First-principles data

With GGA-PBEsol, we obtain for Cu2ZnPbO4 (P-3m1, no. 164) a spin polarisation of the electronic states near the Fermi level of -30.05 % and a maximum atom-resolved spin moment of 0.193 Bohr magnetons.
With GGA-PBEsol, we obtain for SrBeTiPb2 (P4/nmm, no. 129) (under biaxial strain of +1.5% in the (001) plane, other dimensions fixed) a spin polarisation of the electronic states near the Fermi level of -7.11 %.
Calculations on Pb2MnN2 (I4/mmm, no. 139) with rev-vdW-DF2 (remark: doubtful) yield a spin polarisation of the electronic states near the Fermi level of 64.85 %.
Calculations on SrPbRu2O6 (P4/mmm, no. 123) with GGA-PBE yield a spin polarisation of the electronic states near the Fermi level of -2.37 %.
Calculations on TaVS8 (P422, no. 89) (at the lattice parameters of TaNbS8) with GGA-PBE yield a spin polarisation of the electronic states near the Fermi level of 13.49 %.
Calculations on Fe2CoPt5 (P4/mmm) (on the lattice of Fe2CoNi5) with GGA-PBEsol yield a spin polarisation of the electronic states near the Fermi level of -20.66 % and a maximum atom-resolved spin moment of 2.418 Bohr magnetons.
Calculations on Li3Fe3PdO8 (R-3m, no. 166) (under biaxial strain of +1.6% in the (0001) plane, other dimensions fixed) with GGA-PBEsol yield a spin polarisation of the electronic states near the Fermi level of -16.10 %, a maximum atom-resolved spin moment of 3.797 Bohr magnetons, a strain-induced change in total energy of 4.548 meV/atom and a mean biaxial stress (tension positive) of 4.883 GPa.
With GGA-PBE, we obtain for ScFe3Mn3Sn6 (P6mm) (+1.5% biaxial strain in the (0001) plane) a spin polarisation of the electronic states near the Fermi level of -27.72 %, a maximum atom-resolved spin moment of 2.560 Bohr magnetons, a strain-induced change in total energy of 4.711 meV/atom and a mean biaxial stress (tension positive) of 3.252 GPa.
Calculations on a freestanding sheet of CuBr2 (copper(II) bromide) with GGA-PBE yield a spin polarisation of the electronic states near the Fermi level of -25.72 % and a maximum atom-resolved spin moment of 0.365 Bohr magnetons.
With PBE+D3(BJ), we obtain for Mo2VReS8 (P-6m2, no. 187) (biaxially strained by -1% in the (0001) plane) a spin polarisation of the electronic states near the Fermi level of -5.46 %, a strain-induced change in total energy of 1.805 meV/atom and a mean biaxial stress (tension positive) of -1.692 GPa.
Calculations on AuCoSe2 (Amm2, no. 38) with GGA-PBEsol yield a spin polarisation of the electronic states near the Fermi level of -31.87 %.
Calculations on CePdAs (P63/mmc) with GGA-PBEsol yield a spin polarisation of the electronic states near the Fermi level of 89.09 % and a maximum atom-resolved spin moment of 0.811 Bohr magnetons.